SevenNet-l3i5 (machine-learned potential) run on orthorhombic ordered Sc4As0.5P0.5Bi3 (Immm), +1% (100) biaxial strain, out-of-plane dimension fixed finished: energy relative to the unstrained cell = 2.260 meV/atom, mean in-plane stress, positive in tension = 1.387 GPa
PBEsol run on hexagonal InK2O4Sc (P-6m2), +2% (0001) biaxial strain, out-of-plane dimension fixed finished: energy relative to the unstrained cell = 8.709 meV/atom, mean in-plane stress, positive in tension = 5.093 GPa
LDA run on rhombohedral Ta2V3W (R-3m), biaxial ε∥ = +2%, (11-20) plane finished: energy relative to the unstrained cell = 11.93 meV/atom, mean in-plane stress, positive in tension = 6.329 GPa
PET-OMat-S (machine-learned potential) run on orthorhombic CdCsLaTe3 (Cmcm), under uniaxial strain of +0.75% in the [100] direction finished: energy relative to the unstrained cell = 0.258 meV/atom, uniaxial stress, positive in tension = 0.262 GPa
SevenNet-0+D3(BJ) (machine-learned potential) run on trigonal AsHgSb (P3m1), +2% (0001) biaxial strain, out-of-plane dimension fixed finished: energy relative to the unstrained cell = 5.946 meV/atom, mean in-plane stress, positive in tension = 1.815 GPa
GFN1-xTB (tight binding) run on 4H-metallic silver, +3% shear deformation between [1-100] and [11-20] finished: energy relative to the unstrained cell = 1.722 meV/atom, shear stress = 0.884 GPa
CHGNet 0.3.0 (machine-learned potential) run on PdPt5 (C2/m), -2.25% uniaxial strain along [010], other dimensions held finished: energy relative to the unstrained cell = 7.573 meV/atom, uniaxial stress, positive in tension = -6.994 GPa
SevenNet-l3i5+D3(BJ) (machine-learned potential) run on tetragonal strontium aluminum niobate (Sr2AlNbO6) (P4/mmm), uniaxial [001] strain of +2%, laterally clamped finished: energy relative to the unstrained cell = 3.541 meV/atom, uniaxial stress, positive in tension = 4.543 GPa